{"formula": "VZnC (vanadium zinc carbide)", "sg": "C2/m, monoclinic", "xc": "DFT (r2SCAN)", "mean atomic volume [Å3/atom]": 10.8}
{"formula": "Ge2TcO6", "sg": "Pbcn, orthorhombic", "xc": "DFT (r2SCAN)", "mean atomic volume [Å3/atom]": 9.7}